When TaMoNbWN₄ in Pmm2, No. 25 (applied [100]–[010] shear of +3%) is calculated with r2SCAN meta-GGA, the average nearest-neighbor distance is 2.175 angstrom, the d_min(Nb–first shell) is 2.198 angstrom and the first-shell Nb bond distance (max.) is 2.254 angstrom.

When hafnium oxide in P4₂/mnm, No. 136 (same cell size and shape as NbO₂) is calculated with DFT (PBEsol), the average nearest-neighbor distance is 2.018 angstrom and the average Hf-site bond length (6 nearest neighbors) is 2.035 angstrom.

When RuGe in P2₁3, No. 198 (same cell size and shape as CoGe) is calculated with DFT (PBE), the average nearest-neighbor distance is 2.395 angstrom and the average Ru-site bond length (13 nearest neighbors) is 2.652 angstrom.

We ran DFT (PBEsol) on MnFeNi₆ in P4/mmm, No. 123 ((001) biaxial strain, ε_∥ = -3%, ε_⊥ = 0) and found that its average nearest-neighbor distance is 2.400 angstrom, its d_min(Ni–first shell) is 2.400 angstrom and its first-shell Ni bond distance (max.) is 2.454 angstrom.

When Zr₃WGe₃Si₅ in P2, No. 3 (applied [010]–[100] shear of +2.25%) is calculated with DFT (PBE), the average nearest-neighbor distance is 2.647 angstrom, the d_min(Zr–first shell) is 2.681 angstrom and the first-shell Zr bond distance (max.) is 3.435 angstrom.

We ran DFT (PBEsol) on cubic perovskite strontium titanate (applied [110]–[001] shear of +0.75%) and found that its average nearest-neighbor distance is 2.108 angstrom, its d_min(Sr–first shell) is 2.748 angstrom and its first-shell Sr bond distance (max.) is 2.762 angstrom.

When HfSn2SiO8 in P2/m (on the lattice of HfTi2SiO8) is calculated with DFT (PBEsol), the average nearest-neighbor distance is 1.901 angstrom and the average Sn-site bond length (6 nearest neighbors) is 2.005 angstrom.

We ran DFT (PBE) on an ultrathin sheet of TaWS₄ (+1.5% equibiaxial in-plane strain) and found that its average nearest-neighbor distance is 2.447 angstrom, its out-of-plane distance between the outermost atoms is 3.106 angstrom, its d_min(Ta–first shell) is 2.470 angstrom and its first-shell Ta bond distance (max.) is 2.495 angstrom.

We ran DFT (PBE) on an ultrathin sheet of Al₂S₂Se and found that its average nearest-neighbor distance is 2.283 angstrom, its out-of-plane distance between the outermost atoms is 6.438 angstrom, its a-axis length is 3.687 angstrom and its average Al-site bond length (4 nearest neighbors) is 2.317 angstrom.

We ran DFT (PBEsol) on NaBrF₂ in R-3m, No. 166 (same cell size and shape as NaIF₂) and found that its average nearest-neighbor distance is 2.056 angstrom and its average Br-site bond length (2 nearest neighbors) is 1.985 angstrom.

When W4Ta3 in I4mm (on the lattice of W4Mo3) is calculated with DFT (PBEsol), the average nearest-neighbor distance is 2.642 angstrom and the average Ta-site bond length (12 nearest neighbors) is 2.862 angstrom.

We ran DFT (PBEsol) on Mg4VN4 in P-43m (+2.4% biaxial strain in the (110) plane, other dimensions held) and found that its average nearest-neighbor distance is 2.072 angstrom, its d_min(N–first shell) is 2.005 angstrom and its first-shell N bond distance (max.) is 2.177 angstrom.